Simulation summary

Task: estimate the HSEsol result for NbCrW4CN5 in #6.
Answer: electronic DOS in a window of about ±0.4 eV centered on the Fermi energy 0.209 states/eV per atom, spin polarisation near the Fermi level 16.80 % and max. atomic spin moment m_s 2.660 μ_B

Task: estimate the N12 result for WSn3S2Se6 in P3m1.
Answer: electronic DOS in a window of about ±0.4 eV centered on the Fermi energy 0.244 states/eV per atom

Task: estimate the r²SCAN+rVV10 result for YbRuS3 in #62 (remark: doubtful: the cells may be in different spin or electronic states, so their differences needn't come from the stated change).
Answer: electronic DOS in a window of about ±0.4 eV centered on the Fermi energy 2.265 states/eV per atom

Q: What does GGA-PBEsol give for NpH3 (neptunium trihydride) in #164 ((0001) biaxial strain, ε = +2.4%)?
A: The electronic DOS in a window of about ±0.4 eV centered on the Fermi energy is 1.160 states/eV per atom and the mean in-plane stress σ_∥ (positive = tensile) is 4.678 GPa.

Task: estimate the DFT-LDA result for MoTi5ZrN7 in #160.
Answer: electronic DOS in a window of about ±0.4 eV centered on the Fermi energy 0.429 states/eV per atom

Q: What does DFT-LDA give for VSiC2 in #156 ([11-20] axis strained uniaxially by +1%)?
A: The electronic DOS in a window of about ±0.4 eV centered on the Fermi energy is 0.400 states/eV per atom.

Task: estimate the GGA-PBEsol result for CoNiAu2Sn8 in #47.
Answer: electronic DOS in a window of about ±0.4 eV centered on the Fermi energy 0.481 states/eV per atom and ΔE relative to the I4/mmm configuration -0.915 meV per atom

Q: What does r²SCAN give for Ti3MoMn4 in #69?
A: The electronic DOS in a window of about ±0.4 eV centered on the Fermi energy is 0.642 states/eV per atom, the spin polarisation near the Fermi level is -53.66 % and the max. atomic spin moment m_s is 0.824 μ_B.

Task: estimate the SCAN result for Mg4TeSeS10 in #2 (at 2 GPa).
Answer: electronic DOS in a window of about ±0.4 eV centered on the Fermi energy 0.205 states/eV per atom

Task: estimate the GGA-PBEsol result for VZnHgGa in #38.
Answer: electronic DOS in a window of about ±0.4 eV centered on the Fermi energy 0.619 states/eV per atom and ΔE relative to the Pmmm configuration 4.549 meV per atom

Q: What does HSE give for Sn3Bi2Se6 in P-31m (remark: doubtful: the cell's symmetry or starting geometry may have kept it from a lower structure)?
A: The electronic DOS in a window of about ±0.4 eV centered on the Fermi energy is 0.079 states/eV per atom.

Task: estimate the vdW-DF result for Ni7PtSn8 in #164.
Answer: electronic DOS in a window of about ±0.4 eV centered on the Fermi energy 0.525 states/eV per atom

Q: What does r²SCAN+rVV10 give for Hf3Zr6Ti3Fe2Se4 in P31m (at 6 GPa)?
A: The electronic DOS in a window of about ±0.4 eV centered on the Fermi energy is 0.688 states/eV per atom.

Task: estimate the r²SCAN+D3(BJ) result for YCu2Sc2Te2O4 in #139.
Answer: electronic DOS in a window of about ±0.4 eV centered on the Fermi energy 0.138 states/eV per atom

Q: What does WC give for Au2ZnGa3 in #224 (remark: doubtful)?
A: The electronic DOS in a window of about ±0.4 eV centered on the Fermi energy is 0.348 states/eV per atom.

Task: estimate the GGA-PBEsol result for Fe2Mo in #194 ((11-20) plane strained biaxially by +1.5%, remaining dimensions unchanged) (remark: doubtful).
Answer: electronic DOS in a window of about ±0.4 eV centered on the Fermi energy 1.224 states/eV per atom, spin polarisation near the Fermi level 9.63 %, max. atomic spin moment m_s 1.136 μ_B, strain energy per atom 9.420 meV per atom and mean in-plane stress σ_∥ (positive = tensile) 8.651 GPa